Formula & Space group & Theory & Remark & Total magnetic moment per atom [μ_B/atom] \\
\hline
Li2PbGeS4 & I-42m & DFT-PBE & - & 0.00 \\
LiCaRhCl6 & R3 & DFT-r2SCAN & - & 0.00 \\
SnHgAg$_2$Se$_4$ & I$\bar{4}$, tetragonal & r2SCAN+rVV10 & - & 0.00 \\
MnSr$_3$AsF$_5$ & R3m, rhombohedral & r2SCAN+U & - & 0.00 \\
VFeLiO$_4$F & P$\bar{1}$, triclinic & r2SCAN+U & - & 0.00 \\
CuTlO$_2$ & Cmcm, orthorhombic & r2SCAN+rVV10 & - & 0.00 \\
Mn2TaSi & Fm-3m & DFT-PBE & - & 0.24 \\
VFeCu$_2$O$_4$ & P2$_1$/m, monoclinic & DFT-r2SCAN & - & 0.00 \\
MgLi$_2$S$_2$ & P$\bar{4}$m2, tetragonal & r2SCANh & - & 0.00 \\
BeSm$_2$SrO$_5$ & Ama2, orthorhombic & DFT-r2SCAN & 4f moments left out & 0.00 \\
YOHSe & P6$_3$mc, hexagonal & r2SCAN+rVV10 & - & 0.00 \\
PtGe$_2$I$_6$ & Fdd2, orthorhombic & r2SCAN+rVV10 & - & 0.00 \\
PbB$_2$F$_8$ & C2, monoclinic & r2SCAN+rVV10 & - & 0.00 \\
BeBaSi$_2$Te$_6$ & P1, triclinic & DFT-r2SCAN & - & 0.00 \\
MgLaIO$_6$ & P$\bar{3}$1c, trigonal & DFT-PBE & - & 0.00 \\
dipotassium hexaiodorhenate (K$_2$ReI$_6$) & P2$_1$/c, monoclinic & r2SCAN+rVV10 & - & 0.00 \\
spinel cadmium aluminum selenide & - & r2SCAN+rVV10 & - & 0.00 \\
Ti4Re & I4/m & DFT-PBE & - & 0.00 \\
manganese disulphide (MnS$_2$) & P$\bar{4}$m2, tetragonal & DFT-PBE & - & 0.00 \\
FeCuCl$_4$ & P$\bar{4}$2c, tetragonal & DFT-PBE & - & 0.00 \\
AlSiO$_6$P & I222, orthorhombic & DFT-r2SCAN & - & 0.00 \\
IrLiS$_2$ & P$\bar{3}$m1, trigonal & DFT-HSE06 & - & 0.00 \\
cesium bromodichloride (CsBrCl$_2$) & Pa$\bar{3}$, cubic & r2SCAN+rVV10 & - & 0.00 \\
Hf$_2$LaKS$_6$ & C2/m, monoclinic & DFT-PBEsol & - & 0.00 \\
InRh$_2$Zr$_2$ & P4/mbm, tetragonal & DFT-PBE & - & 0.00 \\
Lu(OH)3 & P63 & r2SCAN+D4 & - & 0.00 \\
Zr5GeSb3 & P63/mcm & DFT-r2SCAN & - & 0.00 \\
Bi$_2$OsSb$_2$Br$_2$ & I4/m, tetragonal & DFT-PBE & - & 0.00 \\
Ni$_9$LaSi$_4$ & I4/mcm, tetragonal & DFT-r2SCAN & - & 0.00 \\
ScSe & P63/mmc & DFT-r2SCAN & - & 0.00 \\
RhNbO4 & P-421m & DFT-r2SCAN & - & 0.00 \\
RhRbF$_3$ & Pm$\bar{3}$m, cubic & DFT-r2SCAN & - & 0.20 \\